substrate-free HfO<sub>2</sub> film 5 cation layers thick, cut parallel to the (211) plane of the antipolar Pbca crystal, bare slab, Miller indices for a 10.0 × 5.2 × 5.0 Å cell by one-shot HSE06 on r2SCAN+rVV10 orbitals and geometries (remark: not checked against measurements; the k-mesh can miss a band edge) -> E<sub>vac</sub> − E<sub>VBM</sub> averaged over both surfaces 7.80 eV, electron affinity E<sub>vac</sub> − E<sub>C</sub> (avg. of both sides) 2.25 eV, calculated VBM–CBM gap (counting any surface states) 5.55 eV
a free-standing (11-20) film of 6 cation layers cut from α (corundum, R-3c) Al2O3, indexed on a 4.8 × 4.8 × 13.0 Å cell, with 2 HCl taken up on each face per 36 Å² cell by one-shot HSE06 on r2SCAN+rVV10 orbitals and geometries (remark: not checked against measurements; sensitive to the arrangement of H; the k-mesh can miss a band edge) -> E<sub>vac</sub> − E<sub>VBM</sub> averaged over both surfaces 8.54 eV, electron affinity E<sub>vac</sub> − E<sub>C</sub> (avg. of both sides) 2.13 eV, calculated VBM–CBM gap (counting any surface states) 6.40 eV
free-standing (110)-cut membrane of rutile-structured SnO<sub>2</sub> (P42/mnm) comprising 4 cationic layers, 2×1 cell, with 2 × (O replaced by 2 F) on each face per 43 Å² cell by one-shot HSE06 on r2SCAN+rVV10 orbitals and geometries (remark: this method missed its lab check; the k-mesh can miss a band edge) -> bulk-referenced ionization potential (average of the two surfaces) 10.75 eV
a free-standing (001) film of 6 cation layers cut from β (C2/m) Ga2O3, indexed on a 12.2 × 3.0 × 5.8 Å cell, 2×1 cell, with 5 H2O taken up on each face per 37 Å² cell by r2SCAN+rVV10 (remark: the same calculation in HSE06 missed its lab check; some molecules are loosely bound and turn easily; sensitive to the arrangement of H; the k-mesh can miss a band edge) -> bulk-referenced ionization potential (average of the two surfaces) 8.24 eV